Calculated properties

Q: What does DFT-PBE give for a (010)-oriented TlBiCl4 surface (#65) (20.2 Å thick)?
A: The ionization energy is 6.51 eV.

Task: estimate the DFT-PBE result for a sheet of BiSbSeS2.
Answer: ionization energy 5.78 eV

Task: estimate the DFT-PBEsol result for a (110)-oriented cubic gallium phosphide surface (5.8 Å thick).
Answer: ionization energy 5.38 eV
In the lab, the (110) surface of GaP (F-43m) shows an ionisation energy of 5.98 eV (single crystal, (110) face, 1x1 surface).

Q: What does DFT-PBEsol give for a (100)-oriented AlB2N3 surface (#119) (5.4 Å thick)?
A: The ionization energy is 5.63 eV.

Task: estimate the rev-vdW-DF2 result for a sheet of ordered Sb2Se0.5Te2.5 (#12) (2 ML).
Answer: ionization energy 4.98 eV

Q: What does DFT-PBEsol give for a (010)-oriented K4HfCS6 surface (#44) (5.7 Å thick)?
A: The ionization energy is 4.07 eV.

Q: What does DFT-PBEsol give for the (100) surface of GeSiO4 (Pmn21) (4.2 Å film)?
A: The ionization energy is 7.27 eV.

Task: estimate the HSE06@PBE result for a (100)-oriented t-hafnium oxide surface (3.6 Å thick).
Answer: ionization energy 7.38 eV